First-principles data

NbWRu6Si4 (space group I4/mmm) was studied in WC (remark: doubtful: it includes the strain energy of another functional's geometry), where its energy of mixing ΔE$_{mix}$ (reference states: WRu$_3$Si$_2$ and NbRu$_3$Si$_2$, both in space group P4/mmm) equals -1.708 meV atom⁻¹.